When the neutral V_Si defect in ordered Sn0.25Si0.25Ge0.5 (space group Pmm2) (32-atom cell, from the pure elements) is calculated with PET-OMAD-S (machine-learned potential), the defect formation energy is 1.38 eV.

When a neutral Ta-on-Mo antisite (site 2 of 2) in TaMo2ReS8 (space group Pmm2) (24-atom cell, from the pure elements) is calculated with optB88-vdW, the defect formation energy is -0.75 eV.

When HfTiO4 (space group I-4m2) is calculated with MACE-MPA-0 (machine-learned potential), the volume is 13.0 Å³ per atom.

When a Fe2CoPd(110) slab (space group P4/mmm) (7.8 Å film) is calculated with PBE (remark: doubtful), the spin polarisation near the Fermi level is -53.97 %.